the Sc4AsS3 (100) surface [I4/mmm, No. 139] (5.2 Å slab) was studied in r2SCAN, where its surface energy equals 0.60 J/m2.